Calculated properties

At the HSE06 on r²SCAN geometries level, a Ga atom (neighbours O at 1.85, 1.85, 1.87 and 1.88 Å; nearest metal In at 3.06 Å; 3.54 Å from the defect) at an O vacancy holding one H (charge 0; as H on metal; the missing O was bonded to 2 In and 1 Ga; nearest metals Ga at 1.7 Å, In at 2.7 Å, Zn at 3.3 Å, Ga at 3.3 Å and In at 3.4 Å) in amorphous InGaZnO4 of low density (4.75 g/cm³) (remark: a learned potential made the glass) shows a net s spin on the atom (in its PAW sphere) of 0.004 electrons, a net p spin on the atom (in its PAW sphere) of -0.001 electrons and a net d spin on the atom (in its PAW sphere) of 0.002 electrons.